Relaxed structures from a DFT study of the gas-phase insertion RuCl4 + SiH2 → Ru(SiH2Cl)Cl3

They can include metastable forms and fragments. Learned potentials proposed many of the starting structures.

A free molecule (4 Cl, 2 H, 1 Ru and 1 Si atoms, triplet), relaxed in ωB97X-D3(BJ):
8
pbc="F F F"
Ru 0.557 1.05 -0.664
Cl 1.305 -0.241 -2.275
Cl 0.678 2.258 1.166
Cl -1.525 1.387 -1.289
Si -0.283 -0.78 0.514
H -0.846 -1.772 -0.418
H -1.251 -0.333 1.531
Cl 1.365 -1.569 1.435

A free molecule (4 Cl, 2 H, 1 Ru and 1 Si atoms, singlet), relaxed in ωB97X-D3(BJ):
8
pbc="F F F"
Ru 0.212 1.221 0.391
Cl 1.866 0.653 1.65
Cl 0.539 1.932 -1.616
Cl -1.737 1.481 1.286
Si -0.268 -0.915 -0.249
H -1.414 -0.914 -1.186
H -0.548 -1.746 0.942
Cl 1.351 -1.712 -1.219
